Calculated properties

formula; space group; system; theory; remark; result
InGaZnO4 with an amorphous structure; -; "Ga atom (bonded to 5 O; 3.24 Å from the defect) at an O vacancy (charge 0; the missing O was bonded to 2 Ga and 1 Zn; nearest metals Ga at 2.3 Å, Zn at 2.7 Å, Ga at 3.1 Å, Ga at 3.2 Å and Zn at 3.5 Å)"; r²SCAN; "such values missed their lab check; a learned potential made the glass; includes a lasting rearrangement of the glass; the sign means little, as η is near 1"; "quadrupole interaction constant C_Q of the ⁷¹Ga nucleus 10.8 MHz; quadrupolar asymmetry 0.99"
adsorbate-free Mo (110) facet; -; "C atom (in C8H13Pt; bonded to H, 2 C and Pt, and to Mo of the surface) of the adsorbed product of the step Pt(MeCp)Me3 → Pt(MeCp)Me2* + Me*, adsorption density 0.89 nm⁻²"; RPBE ΔSCF on r2SCAN+rVV10 geometries; "not checked against measurements; the product may have lower forms"; core-level C 1s binding-energy shift (relative to C bonded to H, 2 C and Pt in gaseous Pt(MeCp)Me3, 1.43, 1.43 and 2.33 Å from its heavy neighbours, after adding the adsorbate-free surface's work function) -1.09 eV
Nb5N6; P63/mcm; -; RPBE//rev-vdW-DF2; not checked against measurements; formation energy per atom -0.9 eV per atom
zinc-blende GeSi; F-43m; K incorporated on the Si sublattice; HSE; "a charge may not be stable; a further charge may be stable"; lowest thermodynamically stable charge state -1 e
Si(100) 2×1 with both atoms of every dimer bearing one H; -; "etch step (*Ge)(*Si)(*SiH)SiF + HF(g) → (*Ge)(*Si)SiF2 + *SiH2 (HF breaking the Si-Si dimer bond; Ge in place of one of the site's Si neighbours), periodic surface cell, 1.18 nm² in area"; r2SCAN+rVV10; this method missed its lab check on barriers; "activation energy E_a, referenced to the adsorbed state 1.47 eV; transition-state energy relative to the separated reactants 1.09 eV; E_b,rev 2.68 eV"
aqueous conversion of [Si(C4H4O5)(OH)2(H2O)] (trigonal bipyramidal, singlet, ligand bound by 1 alcohol O and 1 carboxyl O, protonated at carboxyl O) to [Si(C4H5O5)(OH)3] (tetrahedral, singlet, ligand bound by 1 alcohol O, protonated at carboxyl O ×2); -; "balanced by liquid water; ligand, in any protonation state: L-malate"; LC-ωPBE-D3(BJ)/SMD//B3LYP-D4 with no outer waters; not checked against measurements; standard free energy change ΔG° at 25 °C -7.9 kJ/mol
amorphous Ga2O3; -; "Ga atom (bonded to 4 O; 3.29 Å from the defect) at interstitial H (charge -1; as a hydroxyl; nearest metals Ga at 2.2 Å, Ga at 2.7 Å, Ga at 3.0 Å, Ga at 3.2 Å and Ga at 3.3 Å)"; r²SCAN; "such values missed their lab check; a learned potential made the glass; metals trap two of the electrons, and in HSE06 such forms are almost never as stable as charge +1; includes a lasting rearrangement of the glass"; "quadrupole interaction constant C_Q of the ⁷¹Ga nucleus -14.2 MHz; quadrupolar asymmetry 0.15"
the gas-phase dissociative electron attachment e⁻ + Fe(O2CH) → Fe⁻ + O2CH; -; -; r2SCAN-D4//ωB97X-D3(BJ); "not checked against measurements; a ground state's spin is unsure"; thermochemical onset at 0 K 3.35 eV
amorphous Ga-Zn oxide (Ga:Zn = 1:1); -; "O atom (neighbours Ga at 1.82 Å (which has 3 O), Ga at 1.88 Å (4 O), Zn at 2.04 Å (4 O); 3.07 Å from the defect) at an O vacancy (charge +1; the missing O was bonded to 2 Ga and 1 Zn; nearest metals Ga at 1.9 Å, Zn at 2.2 Å, Ga at 2.9 Å, Ga at 3.0 Å and Ga at 3.6 Å)"; LAK on r2SCAN geometries; "not checked against measurements; a learned potential made the glass; this form is never the stable one in HSE06"; "isotropic ¹⁷O hyperfine constant a_iso -49.3 MHz; smallest-magnitude principal component of the oxygen-17 hyperfine interaction -33.2 MHz; intermediate-magnitude principal value of the ¹⁷O hyperfine tensor -33.8 MHz; ¹⁷O hyperfine principal value (largest in magnitude) -80.9 MHz"
HfCl4 adsorbed on a bare TiC(100) slab; -; molecularly adsorbed at 0.82 per nm²; rev-vdW-DF2; -; shortest adsorbate–surface Hf–C distance 2.11 Å
monoclinic hafnium oxide; -; interstitial C, M_tot = 1 μ_B at q = -3, M_tot = 0 μ_B at q = -4, metastable state at q = -3; HISS; "one charge is never the lowest (negative U); the same atoms are lower as another defect; an unsure charge correction; the host also self-traps holes; such values missed their lab check"; FWHM at 0 K of the luminescence from hole capture by a centre of charge -4 0.49 eV
HfZrO4; P21; As on O's site, an ordered alloy, on the 2a site with 2 Zr + 1 Hf + 1 O neighbours at a mean 2.21 Å; r²SCAN; -; "nearest-neighbor As-O distance (charge state +7) 1.82 Å; arsenic displacement from the lattice site in the +7 charge state 1.75 Å; nearest-neighbor As-O distance (charge state +5) 1.81 Å; arsenic displacement from the lattice site in the +5 charge state 1.57 Å; nearest-neighbor As-O distance (charge state +3) 1.82 Å; arsenic displacement from the lattice site in the +3 charge state 0.99 Å"